DFT results

We ran HSE06 on r2SCAN geometries on a Zn atom (bonded to 5 O; 2.73 Å from the defect) at interstitial H (charge +1; as a hydroxyl; nearest metals In at 2.5 Å, In at 2.6 Å, Zn at 2.7 Å, In at 2.8 Å and Zn at 2.9 Å) in amorphous InZnO_x (In/Zn = 2/1) (remark: such values missed their lab check; a learned potential made the glass) and found that its nuclear quadrupole coupling constant C_Q of ⁶⁷Zn is -18.5 MHz.

When a Zn atom (bonded to 5 O; 2.47 Å from the defect) at interstitial H (charge +1; as a hydroxyl; nearest metals Zn at 2.4 Å, Zn at 2.4 Å, Zn at 2.5 Å, In at 2.8 Å and Ga at 2.8 Å) in amorphous 1:3:6 indium-gallium-zinc oxide is calculated with DFT (r2SCAN) (remark: such values missed their lab check; a learned potential made the glass; includes a lasting rearrangement of the glass), the nuclear quadrupole coupling constant C_Q of ⁶⁷Zn is 21.3 MHz and the η (EFG) is 0.07.

We ran DFT (r2SCAN) on a Zn atom (neighbours O at 1.90, 1.95, 2.00 and 2.03 Å; nearest metal Zn at 2.88 Å; 3.94 Å from the defect) at interstitial H (charge +1; as a hydroxyl; nearest metals Zn at 2.3 Å, Ga at 2.3 Å, Zn at 2.8 Å, Ga at 2.9 Å and Ga at 3.0 Å) in amorphous 1:3:2 indium-gallium-zinc oxide (remark: such values missed their lab check; a learned potential made the glass; includes a lasting rearrangement of the glass) and found that its nuclear quadrupole coupling constant C_Q of ⁶⁷Zn is -24.1 MHz and its η (EFG) is 0.18.

When a Zn atom (neighbours O at 1.96, 1.96 and 2.03 Å; H at 1.62 Å; nearest metal In at 2.80 Å; 1.62 Å from the defect) at an O vacancy holding one H (charge -1; as H on metal; the missing O was bonded to 2 In and 2 Zn; nearest metals In at 1.9 Å, Zn at 2.1 Å, Zn at 2.1 Å, In at 2.2 Å and Zn at 3.5 Å) in amorphous In-Zn oxide (In:Zn = 1:2) is calculated with DFT (r2SCAN) (remark: such values missed their lab check; a learned potential made the glass; it may ionize in a larger cell; metals trap two of the electrons, and in HSE06 such forms are almost never as stable as charge +1; the sign means little, as η is near 1), the nuclear quadrupole coupling constant C_Q of ⁶⁷Zn is 17.4 MHz and the η (EFG) is 0.99.

We ran DFT (r2SCAN) on a Zn atom (bonded to 3 O and 1 H; to 4 O without the defect; 1.80 Å from the defect) at an O vacancy holding one H (charge -1; as H on metal; the missing O was bonded to 1 Ga and 3 Zn; nearest metals Zn at 1.6 Å, Zn at 1.8 Å, Ga at 1.9 Å, Zn at 2.0 Å and In at 3.4 Å) in amorphous InGaZnO₄ (a-InGaZnO₄) (remark: such values missed their lab check; a learned potential made the glass; metals trap two of the electrons, and in HSE06 such forms are almost never as stable as charge +1; the sign means little, as η is near 1) and found that its nuclear quadrupole coupling constant C_Q of ⁶⁷Zn is 20.4 MHz and its η (EFG) is 0.97.

We ran DFT (r2SCAN) on a Zn atom (bonded to 4 O; to 5 O without the defect; 2.29 Å from the defect) at an O vacancy (charge +2; the missing O was bonded to 1 In, 1 Ga and 2 Zn; nearest metals In at 2.2 Å, Zn at 2.3 Å, Ga at 2.5 Å, Zn at 2.6 Å and In at 3.6 Å) in amorphous 3:2:1 indium-gallium-zinc oxide (remark: such values missed their lab check; a learned potential made the glass; includes a lasting rearrangement of the glass) and found that its nuclear quadrupole coupling constant C_Q of ⁶⁷Zn is 18.2 MHz and its η (EFG) is 0.18.

We ran LAK on r2SCAN geometries on a Zn atom (bonded to 4 O; 2.09 Å from the defect) at an O vacancy (charge 0; the missing O was bonded to 2 Ga and 1 Zn; nearest metals Ga at 1.2 Å, Ga at 1.6 Å, Zn at 2.1 Å, Zn at 2.8 Å and Ga at 3.2 Å) in amorphous Ga-Zn oxide (Ga:Zn = 1:1) (remark: such values missed their lab check; a learned potential made the glass) and found that its nuclear quadrupole coupling constant C_Q of ⁶⁷Zn is -19.9 MHz.

We ran DFT (r2SCAN) on a Zn atom (bonded to 4 O at 1.91 to 2.03 Å) (the 3rd highest in coupling of 3 such) in amorphous InZnO_x (In/Zn = 1/5) (quenched structure 4, no defects) (remark: such values missed their lab check; a learned potential made the glass) and found that its nuclear quadrupole coupling constant C_Q of ⁶⁷Zn is -19.0 MHz and its η (EFG) is 0.88.

We ran HSE06 on r2SCAN geometries on a Zn atom (bonded to 4 O at 1.96 to 2.00 Å) (the higher in coupling of 2 such) in amorphous 1:4:1 indium-gallium-zinc oxide (quenched structure 3, no defects) (remark: such values missed their lab check; a learned potential made the glass) and found that its nuclear quadrupole coupling constant C_Q of ⁶⁷Zn is 18.8 MHz.

When a Zn atom (bonded to 3 O and 1 H; to 4 O without the defect; 1.67 Å from the defect) at an O vacancy holding one H (charge -1; as H on metal; the missing O was bonded to 1 In, 1 Ga and 1 Zn; nearest metals Zn at 1.7 Å, Ga at 1.9 Å, In at 2.6 Å, Ga at 3.0 Å and Ga at 3.4 Å) in amorphous 1:2:1 indium-gallium-zinc oxide is calculated with LAK on r2SCAN geometries (remark: such values missed their lab check; a learned potential made the glass; it may ionize in a larger cell; metals trap two of the electrons, and in HSE06 such forms are almost never as stable as charge +1), the nuclear quadrupole coupling constant C_Q of ⁶⁷Zn is -10.9 MHz.

We ran HSE06 on r2SCAN geometries on a Zn atom (bonded to 4 O; 3.10 Å from the defect) at an O vacancy with one H 2.8 Å away (charge -1; as H on metal; the missing O was bonded to 1 Ga and 2 Zn; the metals nearest to the vacant site are Zn at 1.5 Å, Ga at 1.6 Å, Zn at 1.9 Å, Zn at 3.2 Å and Zn at 3.5 Å) in amorphous GaZnO_x (Ga/Zn = 1/5) (remark: such values missed their lab check; a learned potential made the glass; metals trap two of the electrons, and in HSE06 such forms are almost never as stable as charge +1) and found that its nuclear quadrupole coupling constant C_Q of ⁶⁷Zn is -18.1 MHz.

We ran DFT (r2SCAN) on a Zn atom (bonded to 4 O; 3.49 Å from the defect) at interstitial H (charge +1; as a hydroxyl; nearest metals In at 2.4 Å, Zn at 2.4 Å, In at 2.7 Å, Zn at 2.7 Å and In at 2.7 Å) in amorphous In-Zn oxide (In:Zn = 1:1) (remark: such values missed their lab check; a learned potential made the glass; the sign means little, as η is near 1) and found that its nuclear quadrupole coupling constant C_Q of ⁶⁷Zn is -12.8 MHz and its η (EFG) is 0.94.